First-principles data

Ba2ZrS4 (space group I4/mmm), K on Ba's site by r2SCAN+rVV10 with HSE06 band edges (remark: The perfect crystal gains by a distortion that a defect or a carrier set off in another calculation, so it is probably unstable at 0 K, and these numbers are for the undistorted form) -> unpaired electrons (charge 0) 1, unpaired electrons (charge -1) 0.00
alpha-yttrium fluorosulfide (space group P4/nmm, No. 129), Mg_{Y} by r2SCAN with HSE06 band edges (remark: further charges may be stable) -> unpaired electrons (charge 0) 1, unpaired electrons (charge -1) 0.00
15R-zinc sulfide, V_{S}, Wyckoff position 3a (0, 0, 0.58) by r2SCAN with HSE06 band edges -> unpaired electrons (charge +2) 0.00, unpaired electrons (charge 0) 0.00, unpaired electrons (charge -1) 1, unpaired electrons (charge -2) 0.00
RbPt₂S₃ (space group R-3m, No. 166), As_{S} by r2SCAN with HSE06 band edges -> unpaired electrons (charge +1) 0.00, unpaired electrons (charge 0) 1, unpaired electrons (charge -1) 0.00
delafossite CuInO2 (space group R-3m), In on Cu's site by r2SCAN with HSE06 band edges (remark: further charges may be stable) -> unpaired electrons (charge +2) 0.00, unpaired electrons (charge +1) 1, unpaired electrons (charge 0) 0.00
Ba₂LaBiO₆ (space group C2/m, No. 12), V_{Bi} by r2SCAN with HSE06 band edges -> unpaired electrons (charge +3) 0.00, unpaired electrons (charge +2) 1, unpaired electrons (charge +1) 0.00, unpaired electrons (charge -1) 0.00, unpaired electrons (charge -3) 0.00, unpaired electrons (charge -5) 0.00
C-type yttrium oxide, La_{Y}, Wyckoff position 8a (0, 0, 0) by r2SCAN with HSE06 band edges -> unpaired electrons (charge 0) 0.00, unpaired electrons (charge -1) 1
InSiTe₃ (space group C2/m, No. 12), V_{In} by r2SCAN+rVV10 with HSE06 band edges (remark: further charges may be stable) -> unpaired electrons (charge +2) 1, unpaired electrons (charge +1) 0.00, unpaired electrons (charge -2) 1, unpaired electrons (charge -3) 0.00